Crystal, Space group, Method, Result
orthorhombic Fe3Ni3Ga2, Fmmm, DFT-r2SCAN, mean Ni–neighbor distance (12 nearest neighbors) 2.562 angstrom
monoclinic WNi2Pt2, C2/m, DFT-r2SCAN, mean Ni–neighbor distance (12 nearest neighbors) 2.660 angstrom; mean Pt–neighbor distance (12 nearest neighbors) 2.681 angstrom
orthorhombic V2Ni2PtPd, Pmm2, DFT-r2SCAN, mean Ni–neighbor distance (12 nearest neighbors) 2.619 angstrom